Computed values

HSE06+D3(BJ) predicts that Pt3TeS3Se2 in Cm has a calculated electronic band gap of 0.00 eV. r²SCAN gives TiNb₂N in P4/nmm, No. 129 (at the lattice parameters of HfNb₂N) a DOS within ~0.2 eV of EF of 0.678 states/eV per atom. PET-OMat-S (machine-learned potential) predicts that Pt₅Tl in Cmmm, No. 65 has a cell volume per atom of 16.6 Å³ per atom. HSE predicts that Cd₂SiSeS₃ in P1, No. 1 has a calculated electronic band gap of 2.80 eV. GGA-PBEsol gives dimanganese phosphide in I4/mcm, No. 140 a min. optical phonon freq. at Γ (imag. as negative) of 197.0 cm⁻¹. HSE gives Al₇As₅Sb₂ in R3m, No. 160 a min. optical phonon freq. at Γ (imag. as negative) of 37.63 cm⁻¹. GGA-PBEsol predicts that InAl2N3 in P-3m1 (+2% uniaxial strain along [1-100]) has an energy relative to the unstrained structure of 4.215 meV/atom and a uniaxial stress (tension positive) of 6.894 GPa. MACE-MPA-0 (machine-learned potential) predicts that AgYAl in P6₃/mmc, No. 194 has a min. optical phonon freq. at Γ (imag. as negative) of 45.40 cm⁻¹. HSE predicts that Cd2SnO4 in Pbam (+2.4% biaxial strain in the (100) plane, other dimensions held) has an average nearest-neighbor distance of 2.135 Å, a shortest Cd–X distance (X in the first shell) of 2.255 Å and a longest Cd bond length in the first coordination shell of 2.592 Å. r²SCAN predicts that SrCa3S4 in P4/mmm (remark: without LO-TO splitting) has a highest phonon wavenumber at q = 0 (without LO–TO splitting) of 292 cm⁻¹. r²SCAN gives In2PAs in P3m1 (on the lattice of In2PSb) an average nearest-neighbor distance of 2.685 Å and an As-site bond length averaged over the 4 nearest neighbours of 2.725 Å. r²SCAN predicts that TaWRu₄Rh₂ in P4/mmm, No. 123 has an E_f of -0.24 eV per atom.